indium monoselenide (InSe) (space group No. 12) (uniaxially strained by +2% along [100]) was studied in HSE06+D3, where its volume equals 27.7 Å³ per atom.

Within r2SCAN+D3(BJ), Nb5Te2 (space group No. 139) is found to have a density of states within about 0.2 eV of the Fermi level of 0.795 states/eV per atom.